HTeOF5 (space group P2_1) by r²SCAN+D4 -> magnetization M 0.00 μ_B/atom
VMo3O6 (space group R3) by r²SCAN+U+rVV10 -> magnetization M 0.10 μ_B/atom
antiperovskite Sm3InN by DFT-r2SCAN (remark: 4f moments left out) -> magnetization M 0.00 μ_B/atom
ordered CsAgBr0.5Cl2.5 (space group I4mm) by HSEsol -> magnetization M 0.00 μ_B/atom
VOF2 (space group Fdd2) by DFT-PBE -> magnetization M 0.25 μ_B/atom
Li3CuO2 (space group Ibam) by r²SCANh -> magnetization M 0.00 μ_B/atom
alpha-ZnCl2 by r²SCAN+rVV10 -> magnetization M 0.00 μ_B/atom
YCo6 (space group P4_2/mnm) by DFT-r2SCAN -> magnetization M 1.40 μ_B/atom
N4S4O3 (space group Fmm2) by r²SCAN+D4 -> magnetization M 0.00 μ_B/atom
InU2Se6 (space group Immm) by DFT-r2SCAN (remark: the magnetic order is undecided) -> magnetization M 0.00 μ_B/atom
ThPtC6 (space group P-3m1) by DFT-r2SCAN -> magnetization M 0.00 μ_B/atom
Cs2MgBr4 (space group P2_1/m) by DFT-r2SCAN -> magnetization M 0.00 μ_B/atom
LuFe4P2 (space group P4_2/mnm) by DFT-r2SCAN -> magnetization M 1.45 μ_B/atom
BaAl2Po4 (space group P4/nbm) by r²SCAN+rVV10 -> magnetization M 0.00 μ_B/atom
K2CoO3 (space group Cmce) by DFT-HSE06 -> magnetization M 0.00 μ_B/atom
chalcostibite-type CuSbSe2 by HSEsol -> magnetization M 0.00 μ_B/atom
LiTi3O2N2 (space group C2/m) by DFT-r2SCAN -> magnetization M 0.00 μ_B/atom
CaPt4Si3 (space group P4/mmm) by DFT-r2SCAN -> magnetization M 0.00 μ_B/atom
HfRhP (space group Pnma) by DFT-r2SCAN -> magnetization M 0.00 μ_B/atom
LiCa2GdS4 (space group I4/mmm) by DFT-r2SCAN -> magnetization M 0.00 μ_B/atom
Rh2BeAl2 (space group P4/nmm) by DFT-r2SCAN -> magnetization M 0.00 μ_B/atom
NeK3Sb (space group Pm-3m) by DFT-r2SCAN -> magnetization M 0.00 μ_B/atom
Li2Cu3Al (space group P-3m1) by DFT-r2SCAN -> magnetization M 0.00 μ_B/atom
Fe2CuAl5 (space group Pnnm) by DFT-r2SCAN -> magnetization M 0.25 μ_B/atom